Computed values

crystal	space group	functional	DD-r²SCANH E$_g$(min. direct) − E$_g$(fundamental) [eV]
Na$_2$Lu$_4$Si$_8$PN$_{17}$	Cm	DD-r2SCANH with spin-orbit coupling	0.66
MgHgSn$_2$P$_4$	I$\bar{4}$	DD-r2SCANH with spin-orbit coupling	0.00
Rb$_2$Y$_3$BO$_4$N$_2$	P6$_3$/mmc	DD-r2SCANH with spin-orbit coupling	0.09
Mg$_5$Zn$_7$O$_{12}$	Pm	DD-r2SCANH with spin-orbit coupling	0.00
YF$_3$ (yttrium(III) fluoride)	P$\bar{3}$c1	DD-r2SCANH with spin-orbit coupling	0.00
In$_3$Al$_7$Sb$_{10}$	C222	DD-r2SCANH with spin-orbit coupling	0.06
Si$_{12}$B$_{13}$O$_{24}$N$_{13}$	P$\bar{6}$	DD-r2SCANH	0.59
Al$_{12}$O$_{17}$	Cmcm	DD-r2SCANH	0.13
Zr3Ti6SbO20	P1	DD-r2SCANH with spin-orbit coupling	0.02
Ti2Ta2O9	C2/c	DD-r2SCANH with spin-orbit coupling	0.00
AlRhO$_3$	R3c	DD-r2SCANH with spin-orbit coupling	0.10
RbNbSe$_2$	P6$_3$/mmc	DD-r2SCANH with spin-orbit coupling	0.23
NaSrGaTeO$_6$	I$\bar{4}$	DD-r2SCANH with spin-orbit coupling	0.00
InAl$_2$Sb$_3$	P6$_3$mc	DD-r2SCANH with spin-orbit coupling	0.00
Cs$_2$PbSe$_2$	P2$_1$/c	DD-r2SCANH with spin-orbit coupling	0.02
Zr3N4	Pnma	DD-r2SCANH with spin-orbit coupling	0.00